First-principles data

Q: What does DFT (r2SCAN) give for rhombohedral NaAlTaP3O12 [R3c]?
A: The main component V_zz of the EFG tensor at Na is -1.01 ×10²¹ V/m², the (V_xx − V_yy)/V_zz at the Na site is 0.00, the abs(C_Q) for Na is 2.55 MHz, the highest-frequency Na NQR line is 1.28 MHz, the main component V_zz of the EFG tensor at Al is -0.062 ×10²¹ V/m² and the (V_xx − V_yy)/V_zz at the Al site is 0.00.

Q: What does r2SCAN+rVV10 give for RbTlHg2Cl8 [P-1]?
A: The main component V_zz of the EFG tensor at Rb is -5.67 ×10²¹ V/m², the (V_xx − V_yy)/V_zz at the Rb site is 0.35, the abs(C_Q) for Rb is 18.3 MHz, the highest-frequency Rb NQR line is 9.34 MHz, the main component V_zz of the EFG tensor at Tl is 33.9 ×10²¹ V/m² and the (V_xx − V_yy)/V_zz at the Tl site is 0.97.

Task: estimate the r2SCAN+U result for monoclinic Mo2FeKO8 [C2/c].
Answer: main component V_zz of the EFG tensor at Mo 2.55 ×10²¹ V/m², (V_xx − V_yy)/V_zz at the Mo site 0.08, abs(C_Q) for Mo 1.36 MHz and highest-frequency Mo NQR line 0.406 MHz

Q: What does DFT (r2SCAN) give for ZrTa2B6 [P6/mmm]?
A: The main component V_zz of the EFG tensor at Zr is 3.14 ×10²¹ V/m², the (V_xx − V_yy)/V_zz at the Zr site is 0.00, the abs(C_Q) for Zr is 13.4 MHz, the highest-frequency Zr NQR line is 4.01 MHz, the main component V_zz of the EFG tensor at Ta is 11.7 ×10²¹ V/m² and the (V_xx − V_yy)/V_zz at the Ta site is 0.00.

Task: estimate the r2SCAN+U+rVV10 result for orthorhombic NiKBr3 [Pnma].
Answer: main component V_zz of the EFG tensor at K -1.19 ×10²¹ V/m², (V_xx − V_yy)/V_zz at the K site 0.55, abs(C_Q) for K 1.74 MHz, highest-frequency K NQR line 0.913 MHz, main component V_zz of the EFG tensor at Ni -3.01 ×10²¹ V/m² and (V_xx − V_yy)/V_zz at the Ni site 0.00

Q: What does r2SCAN+rVV10 give for orthorhombic CuCe2CsTe4 [Cmcm]?
A: The main component V_zz of the EFG tensor at Cs is -2.58 ×10²¹ V/m², the (V_xx − V_yy)/V_zz at the Cs site is 0.14, the abs(C_Q) for Cs is 0.214 MHz, the highest-frequency Cs NQR line is 0.046 MHz, the main component V_zz of the EFG tensor at Cu is -1.99 ×10²¹ V/m² and the (V_xx − V_yy)/V_zz at the Cu site is 0.74.

Task: estimate the DFT (r2SCAN) result for monoclinic Zn6Au2Ag [C2/m].
Answer: main component V_zz of the EFG tensor at Ag 7.90 ×10²¹ V/m² and (V_xx − V_yy)/V_zz at the Ag site 0.56

Q: What does DFT (r2SCAN) give for trigonal Cu2MgSrSi2 [P-3m1]?
A: The main component V_zz of the EFG tensor at Si is 3.40 ×10²¹ V/m² and the (V_xx − V_yy)/V_zz at the Si site is 0.00.

Q: What does r2SCAN+rVV10 give for C10H11CdNO8 [P-1]?
A: The main component V_zz of the EFG tensor at N is -8.25 ×10²¹ V/m², the (V_xx − V_yy)/V_zz at the N site is 0.35, the abs(C_Q) for N is 4.08 MHz, the highest-frequency N NQR line is 3.42 MHz, the main component V_zz of the EFG tensor at Cd is 5.30 ×10²¹ V/m² and the (V_xx − V_yy)/V_zz at the Cd site is 0.99.

Task: estimate the DFT (r2SCAN) result for monoclinic InSO5H [C2/c].
Answer: main component V_zz of the EFG tensor at In -14.1 ×10²¹ V/m², (V_xx − V_yy)/V_zz at the In site 0.25, abs(C_Q) for In 263 MHz, highest-frequency In NQR line 43.5 MHz, main component V_zz of the EFG tensor at H 4.09 ×10²¹ V/m² and (V_xx − V_yy)/V_zz at the H site 0.12

Q: What does DFT (r2SCAN) give for orthorhombic Ga2Pd3Mg3 [Cmcm]?
A: The main component V_zz of the EFG tensor at Ga is 3.65 ×10²¹ V/m², the (V_xx − V_yy)/V_zz at the Ga site is 0.15, the abs(C_Q) for Ga is 15.1 MHz and the highest-frequency Ga NQR line is 7.58 MHz.

Task: estimate the DFT (r2SCAN) result for monoclinic Ta5TiC3 [C2/m].
Answer: main component V_zz of the EFG tensor at Ti 6.38 ×10²¹ V/m², (V_xx − V_yy)/V_zz at the Ti site 0.77, abs(C_Q) for Ti 38.1 MHz and highest-frequency Ti NQR line 7.66 MHz